A (100)-oriented slab of Cu₅Pd₇ (~7 Å thick ({10-10} of the parent hexagonal lattice), outermost Cu replaced by Ni) was studied in HSE06, where its density of states within about 0.2 eV of the Fermi level equals 0.318 states/eV per atom, its spin polarisation near the Fermi level equals -4.49 % and its largest spin moment on one atom equals 1.519 μB.

A (110) slab of SnVTi₂ (P4/mmm, No. 123) (9.3 Å slab) was studied in HSE03, where its density of states within about 0.2 eV of the Fermi level equals 0.931 states/eV per atom.

A (110) slab of RhVSb (F4̄3m, No. 216) (8.5 Å slab) was studied in PBEsol, where its density of states within about 0.2 eV of the Fermi level equals 0.643 states/eV per atom, its spin polarisation near the Fermi level equals 84.75 % and its largest spin moment on one atom equals 1.732 μB.

A (100) slab of V₃Ti (P4/nmm, No. 129) (8.9 Å slab) was studied in PBEsol, where its density of states within about 0.2 eV of the Fermi level equals 1.290 states/eV per atom.

Within r2SCAN, a (100) slab of GaRh₂CaGe (P4/nmm, No. 129) (6.2 Å slab) is found to have a density of states within about 0.2 eV of the Fermi level of 0.411 states/eV per atom.

Within PBEsol, a (110) slab of CaSrBa₂ (P4mm, No. 99) (10.1 Å slab) is found to have a density of states within about 0.2 eV of the Fermi level of 1.330 states/eV per atom.

Within LDA, the (010) surface of Pd4Ni2Ge2Si (Amm2) (21.7 Å film) is found to have a density of states within about 0.2 eV of the Fermi level of 0.303 states/eV per atom.

The (100) surface of VRh2Ga (I4/mmm) (7.8 Å film) was studied in r2SCAN+D3(BJ)-ATM, where its density of states within about 0.2 eV of the Fermi level equals 0.677 states/eV per atom, its spin polarisation near the Fermi level equals 9.61 % and its largest spin moment on one atom equals 1.943 μB.

The (100) surface of CaZn2GaAl (I-4m2) (4.1 Å film) was studied in HSE06, where its density of states within about 0.2 eV of the Fermi level equals 0.480 states/eV per atom.

Within r2SCAN, AlZn₂Au₄Mg (R3̄m, No. 166) is found to have a density of states within about 0.2 eV of the Fermi level of 0.243 states/eV per atom.

A (001)-oriented slab of SnLa (around 13 Å in thickness) was studied in vdW-DF3-opt1, where its density of states within about 0.2 eV of the Fermi level equals 0.850 states/eV per atom.

A (001) slab of CoCr₃ (Cmcm, No. 63) (8.0 Å slab) was studied in r2SCAN (remark: doubtful), where its density of states within about 0.2 eV of the Fermi level equals 0.898 states/eV per atom, its spin polarisation near the Fermi level equals 41.31 % and its largest spin moment on one atom equals 2.775 μB.

Within LDA, a (100) slab of MoZrGe (Pnma, No. 62) (3.5 Å slab) is found to have a density of states within about 0.2 eV of the Fermi level of 0.973 states/eV per atom.

A (110) slab of Ag₈Au (I4/mmm, No. 139) (18.2 Å slab) was studied in r2SCAN, where its density of states within about 0.2 eV of the Fermi level equals 0.248 states/eV per atom.

A (110) slab of Ti₅S₄ (I4/m, No. 87) (6.6 Å slab) was studied in PBEsol, where its density of states within about 0.2 eV of the Fermi level equals 0.487 states/eV per atom.

Within optB86b-vdW, a (100) slab of Mn₂YbGe₂ (I4/mmm, No. 139) (7.8 Å slab) (remark: 4f moments left out) is found to have a density of states within about 0.2 eV of the Fermi level of 0.570 states/eV per atom, a spin polarisation near the Fermi level of -26.37 % and a largest spin moment on one atom of 2.802 μB.

A (110) slab of SnCu₂Sc₂ (Cmmm, No. 65) (11.9 Å slab) was studied in HSE06, where its density of states within about 0.2 eV of the Fermi level equals 0.551 states/eV per atom.

Within PBEsol, CdCuGd (P6̄2m, No. 189) is found to have a density of states within about 0.2 eV of the Fermi level of 0.813 states/eV per atom, a spin polarisation near the Fermi level of -2.89 % and a largest spin moment on one atom of 7.024 μB.

Within r2SCAN+rVV10, a (110) slab of AgZr₄Hf (P4/mmm, No. 123) (6.6 Å slab) is found to have a density of states within about 0.2 eV of the Fermi level of 1.444 states/eV per atom.

Within HSE06, a (110)-oriented slab of Ni₅V (~9 Å thick ({311} of the parent cubic lattice), outermost Ni replaced by Cu) is found to have a density of states within about 0.2 eV of the Fermi level of 0.433 states/eV per atom.

Within r2SCAN+rVV10, Ni₂Hf₂Mg (P4/mbm, No. 127) is found to have a density of states within about 0.2 eV of the Fermi level of 0.658 states/eV per atom.

Within LDA, InZrSeS (R3m, No. 160) is found to have a density of states within about 0.2 eV of the Fermi level of 0.488 states/eV per atom and a mean Fermi velocity of 4.415 10⁵ m/s.

Within HSE06, a (010)-oriented slab of CoIr (~8 Å thick ({0001} of the parent hexagonal lattice)) is found to have a density of states within about 0.2 eV of the Fermi level of 0.414 states/eV per atom, a spin polarisation near the Fermi level of 15.06 % and a largest spin moment on one atom of 2.353 μB.

A (100) slab of Ir₂NpSi₂ (P4/nmm, No. 129) (4.1 Å slab) was studied in PBEsol+SOC (remark: not the ground state; doubtful: the run may have ended in a false, metastable or unconverged electronic or spin state), where its density of states within about 0.2 eV of the Fermi level equals 1.371 states/eV per atom, its largest spin moment on one atom equals 2.969 μB and its largest orbital moment on one atom, in size equals 2.770 μB.

A (110) slab of AlAgYLa (P4mm, No. 99) (10.1 Å slab) was studied in v2-sregTM, where its density of states within about 0.2 eV of the Fermi level equals 0.942 states/eV per atom.

Within HSE12s, the (11-20) surface of ZrNiSi (P63mc) (8.0 Å film) is found to have a density of states within about 0.2 eV of the Fermi level of 0.354 states/eV per atom.

A (100)-oriented slab of NiRu₃Y₄ (thickness ≈ 7 Å, indexed as {110} in the underlying cubic cell) was studied in HSE06, where its density of states within about 0.2 eV of the Fermi level equals 0.695 states/eV per atom.

A (101̄0) slab of CuAu₅ (P6̄2m, No. 189) (17.0 Å slab) was studied in r2SCAN+SOC, where its density of states within about 0.2 eV of the Fermi level equals 0.299 states/eV per atom.

Within r2SCAN, a (101) slab of Cu₄Au₅Mg (P4/mmm, No. 123) (12.4 Å slab) is found to have a density of states within about 0.2 eV of the Fermi level of 0.320 states/eV per atom.

Within r2SCAN, a (001) slab of Ga₄NiCa (Pmma, No. 51) (6.8 Å slab) (remark: doubtful) is found to have a density of states within about 0.2 eV of the Fermi level of 0.591 states/eV per atom.

Within r2SCAN, a (100) slab of CuY₂Se (Cmcm, No. 63) (7.7 Å slab) is found to have a density of states within about 0.2 eV of the Fermi level of 0.856 states/eV per atom.

A (001) slab of Mo₅W₂ (I4/mmm, No. 139) (11.0 Å slab) was studied in HSE06 (remark: doubtful), where its density of states within about 0.2 eV of the Fermi level equals 0.660 states/eV per atom.